Ta(110) (clean surface), ordered monolayer of the phosphonic acid C4H11O3P (R-PO(OH)2 → RPO3* + H2, R = butyl), 4.35 × 10¹⁴ molecules/cm², 1 per cell; rev-vdW-DF2 (remark: this kind of calculation missed its lab check); monolayer height, measured from the uncoated surface's highest atom to the molecules' highest atom with H omitted 7.2 Å